formula	symmetry	case	theory	remark	result	experimental value
GeSi2O6	C2	-	RPBE	-	average electron effective mass 0.60 mₑ	-
tricobalt tetrasulfide (Co3S4)	Fd-3m	+1.2% [110]/[001] shear strain	PBE	-	mean NN distance 2.164 Å; distance from cobalt to the closest atom in its first coordination shell 2.126 Å; longest Co bond length in the first coordination shell 2.257 Å	-
ordered AgIn0.5Al0.5O2	P-6m2	-	PBE	-	reciprocal of the direction-averaged inverse hole effective mass 1.101 mₑ	-
Sb4Se3Te3	Pm	-3% uniaxial strain along [100], other dimensions held	LDA	doubtful: the gap is so narrow that the bands may be crossed or inverted	theoretical bandgap 0.05 eV	unstrained Sb2Se1.5Te1.5 (alloy): optical gap = 0.09 eV (optical properties)